Simulation summary

Task: estimate the GGA-PBEsol result for ordered Si₀.₅Sn₀.₅ in F-43m, cubic ((111) in-plane biaxial strain of +1.5%) (remark: doubtful: the gap is so narrow that the bands may be crossed or inverted).
Answer: computed lowest direct band-gap energy E_dir 0.304 eV

Task: estimate the HSE06 result for NbHfSeTe₃ in Pm, monoclinic (remark: doubtful: it includes the strain energy of another functional's geometry).
Answer: enthalpy of formation -0.84 eV/atom